gaseous (cyclopentadienyl)tris(dimethylamido)hafnium (HfCp(NMe2)3), C atom (bonded to H, 2 C and Hf; one of 5 alike), molecule in isolation / r2SCAN+rVV10 / d_C-H: 1.08 angstrom / C–C bond length: 1.41 angstrom / d_C-Hf: 2.54 angstrom
clean (111) surface of copper, reaction [C2H5S]* + HfCp(NMe2)3 → NMe2* + [C2H5S]Hf(C5H5)(NMe2)2 (HfCp(NMe2)3 = (cyclopentadienyl)tris(dimethylamido)hafnium) at a full inhibitor layer of ethanethiol (bound by EtSH → C2H5S* + ½ H2; 6.1 per nm²), surface cell area 1.48 nm², p = 10 Pa / transition-state theory on r2SCAN+rVV10 (remark: not checked against measurements; a higher saddle may lie on the way; a surface atom is drawn up, over an unknown barrier; an inhibitor lifts off the surface, over an unknown barrier; an unconfirmed saddle; the separated products may be too high; with estimated vibrations) / lg(r_net / s⁻¹) per site, competing pathways excluded, T = 150 °C: -31.8 / lg(r_net / s⁻¹) per site, competing pathways excluded, T = 250 °C: -26.7 / lg(r_net / s⁻¹) per site, competing pathways excluded, T = 350 °C: -23.3
gaseous Zr(OH)2, name: dihydroxozirconium / ωB97M-V//ωB97X-D3(BJ) (remark: a ground state's spin is unsure) / anion relaxation energy (E_relaxed − E_neutral geometry): -0.07 eV
4H-SiC [No. 186], boron-fluorine pair (B_C–F_i), 4H polytype, charge +1, spin 1/2, on the quasi-cubic site of C, about Cs symmetry, nucleus: B with 1 F at 1.43 Å and 3 Si at 1.92 to 2.08 Å, part of the defect and with the most spin / r2SCAN on HSE06 geometries / nuclear quadrupole coupling constant of ¹¹B: -3.54 MHz / Voronoi spin population of the atom: 0.358 electrons
a 5-layer stack of WSe2 in AbA BaB AcA BaB AbA stacking, sites lettered from the bottom, anions in capitals / optB86b-vdW (remark: not checked against measurements) / interlayer spacing between layers 1 and 2 from the bottom (nearest atomic planes): 3.188 angstrom / interlayer spacing between layers 2 and 3 from the bottom (nearest atomic planes): 3.199 angstrom / interlayer spacing between layers 3 and 4 from the bottom (nearest atomic planes): 3.199 angstrom / interlayer spacing between layers 4 and 5 from the bottom (nearest atomic planes): 3.188 angstrom
hole-induced peroxide defect (self-trapped holes, net charge +2) in amorphous In-Ga-Zn oxide of atomic ratio In:Ga:Zn = 3:1:2, on atoms within a few Å of an O site at the VBM, initial O–Zn bond lengths 1.86, 1.92 and 1.96 Å, EF at the CBM, relative to the pristine film / HSE (remark: a learned potential made the glass; not checked against measurements, and a related check on crystals missed; one site in one model) / E_f (q = +2): 2.52 eV
the aqueous cleavage of the Si-N bond of Si(NH2)F2-NHSiH3 (a cluster model of silicon nitride) by water (helped by H3PO4), 3 further explicit waters, etchant at 1 mol/L, associative path / PBE0-D3(BJ)/SMD//B3LYP-D4 (remark: this method missed its lab check) / Gibbs free energy of the third intermediate (adduct) relative to the separated reactants at 25 °C: -49.5 kJ/mol / Gibbs free energy of the fourth intermediate (adduct) relative to the separated reactants at 25 °C: -54.8 kJ/mol / Gibbs free energy of the fifth transition state (Si–O bond cleavage) relative to the separated reactants at 25 °C: 5.5 kJ/mol / ΔG of the fifth intermediate (adduct) vs. separated reactants at 25 °C: -30.9 kJ/mol / Gibbs energy of the sixth transition state relative to the separated reactants (Si-O forms, 25 °C): 4.2 kJ/mol / G(Int6, adduct) − G(separated reactants) at 25 °C: -44.7 kJ/mol
the aqueous equilibrium [Cr(H2O)6]³⁺ + C6H5N3 ⇌ [Cr(C6H5N3)(H2O)5]³⁺ + H2O, ligand, in any protonation state: benzotriazole / ωB97M-V/SMD//B3LYP-D4 with no outer waters (remark: this method missed its lab check; the method's mean absolute error on like measurements is 8.1 log units) / log₁₀ K_bind (25 °C): 1.0 / ΔrG° at 25 °C: -6.0 kJ/mol
tantalum nitride Ta2N [No. 162], Cl bound to the N vacancy, lowest in energy of the symmetry-distinct N sites, Cl–Ta coordination number 6 / r²SCAN (remark: rough, from a coarse k-mesh) / Ω_rel: 11.3 Å3
CH3CHCH2(ads) → CH3CHCH(ads) + H(ads) on Si-terminated C54-phase TiSi2(111) / r2SCAN+rVV10//rev-vdW-DF2 (remark: not checked against measurements) / energy of reaction with all species adsorbed separately: -0.01 eV
HCO dissociation to CH + O on Ir(111) with 5.8 preadsorbed CH per nm², 1.03 nm² surface supercell / r2SCAN+rVV10//rev-vdW-DF2 (remark: the same calculation in rev-vdW-DF2 missed its lab check on clean surfaces' barriers; the barrier may be too high, as the path starts above the reactants' lowest state) / activation energy (Ea) relative to the adsorbed reactant state: 1.95 eV / reverse reaction barrier with respect to separately adsorbed products: 1.70 eV / ETS(covered) − ETS(clean), both relative to the gas phase: 0.79 eV
a-InGaZnO4 at a low density of 5.24 g/cm³, Ga atom (bonded to 4 O at 1.81 to 1.86 Å), melt-quench model no. 4, without defects / HSE06 on r2SCAN geometries (remark: such values missed their lab check; a learned potential made the glass) / nuclear quadrupole coupling constant C_Q of ⁷¹Ga: 16.5 MHz